Computed values

## non-crystalline Ga$_{2}$O$_{3}$, reaction Ga-O + H2O → Ga-OH + H-O of one molecule with one Ga-O bond, for one 1.89 Å Ga–O bond chosen for its low-energy transition state, attacked Ga coordinated by 5 O, leaving O by 3 Ga, Ga–O–Ga angles 103° and 118° to that bond
r²SCAN+rVV10 results
remark: a learned potential made the glass; rough, as the saddle's unstable mode wasn't resolved
change in zero-point energy from the isolated gas molecule and empty glass to the transition state: 0.03 eV

## amorphous MgAl2O4, reaction Al-O + H2O → Al-OH + H-O of one molecule with one Al-O bond, at one 1.84 Å bond picked for a low transition state, with the attacked Al bonded to 5 O, and the leaving O to 2 Al and 1 Mg at angles of 94° and 141° to the bond
r²SCAN+rVV10 results
remark: a learned potential made the glass; other bonds change too; leaves out any barrier to the bond's final parting
change in zero-point energy from the isolated gas molecule and empty glass to the transition state: 0.02 eV